First-principles data

At the HLE17 level, monoclinic MgIn2SeSTe2 (Pc, No. 7) shows a calculated energy gap of 1.4 eV. According to r²SCAN, trigonal Co3CuAl2 (P3m1, No. 156) (1.5 GPa) has a calculated energy gap of 0.0 eV. At the HSE06 level, WRu2Zn (P4/mmm) (on the lattice of WCo2Zn) shows a calculated energy gap of 0.0 eV. At the PBEsol+DMFT level, orthorhombic La2LuNiAl3Ge2 (Amm2, No. 38) shows a calculated energy gap of 0.0 eV.